cesium silver bismuth bromide (Fm$\bar{3}$m), under 4 GPa pressure
functional: PBEsol
softest optical mode frequency at q = 0 (negative if unstable): -30.36 cm-1

cubic aluminum nitride (F$\bar{4}$3m), [110]–[001] shear strain: +2.25%
functional: r²SCAN
strain-induced change in total energy: 3.268 meV per atom
shear stress τ: 4.467 GPa

Rb$_2$K$_2$Ag$_2$AsP (Pm)
functional: N12
bulk modulus B: 20 GPa

La6MoO12 (R-3)
functional: r²SCAN
remark: without LO-TO splitting
top zone-centre optical mode: 722 cm-1